DFT results

Al(CH3)2Cl surface species on the mixed Al–Ni termination of NiAl(110) with cyclopentadienyl (Cp) preadsorbed at an areal density of 3.7 nm⁻², slab cell with a surface area of 1.64 nm²; rev-vdW-DF2; longest Al-C bond length within the adsorbate 1.97 Å; Al-Cl bond length within the adsorbate 2.17 Å
Al(CH3CH(CH2)CH3)3 adsorbed on Al/Sc-terminated Al3Sc(111) precovered with 5.4 I per nm², slab cell with a surface area of 2.03 nm²; rev-vdW-DF2; longest Al-C bond length within the adsorbate 2.00 Å; longest C-C bond length within the adsorbate 1.54 Å